yttrium cobalt ruthenium phosphide (Y2CoRu3P4) in C222, +2% (001) biaxial strain | PET-OMat-S (machine-learned potential) | lowest optical phonon frequency at Γ (imaginary shown as negative) 86.77 cm-1
W4SiC2P in P-6m2, using the Nb4SiC2P cell parameters | PBEsol | density of electronic states g(E) within roughly 0.2 eV on either side of the Fermi level 0.542 states/eV per atom
SrNiP in P-6m2 | MACE-MPA-0 (machine-learned potential) | K0 72 GPa
wurtzite CdO in P63mc, +4.5% biaxial strain in the (10-10) plane | HSE06 | calculated lowest direct bandgap 0.995 eV | E_strain 20.88 meV per atom | mean in-plane stress (negative in compression) 4.785 GPa [measured: CdO (Fm-3m): smallest direct gap 2.22 eV (polycrystal, optical, degenerate n-type, annealed at 800 C, Burstein-shifted, photocurrent spectroscopy)]
cesium rubidium bromide (CsRbBr4) in C2/m | PET-OMat-S+D3(BJ) (machine-learned potential) | formation enthalpy -1.51 eV atom⁻¹
manganese gallium boride (Mn2GaB6) in R-3m | PBEsol | lowest optical phonon frequency at Γ (imaginary shown as negative) 114.5 cm-1
Ru-Al compound Ru5Al in P-62m, using the Cu5Al cell parameters | LDA+SOC | calculated E_gap 0.00 eV
MoSi2 in P6222, on the lattice of CrSi2 | PBEsol | calculated E_gap 0.00 eV
NaSiH in P2_1/m | HSE06 | formation enthalpy -0.07 eV atom⁻¹
Si3C in P3m1, at 10 GPa | GAM | V/N 13.4 A^3/atom
Pb4SnSTe4 in R3m | PBEsol | reciprocal of the direction-averaged inverse hole effective mass 0.101 m₀ | arithmetic mean of the Voigt and Reuss shear moduli 28.33 GPa | Young's modulus E in the Hill approximation 70.92 GPa | C11 84.05 GPa | C12 22.84 GPa
divanadium carbide in R-3m | GAM | density of electronic states g(E) within roughly 0.2 eV on either side of the Fermi level 0.943 states/eV per atom | Fermi-surface average of vF 2.233 10⁵ m/s | Drude ħω_p (rms average over x, y and z) 3.405 eV | basal-plane Drude plasma energy ħω_p 3.244 eV | unscreened plasma frequency along c 3.707 eV | (ρλ)_avg over directions 10.13 10⁻¹⁶ Ω m²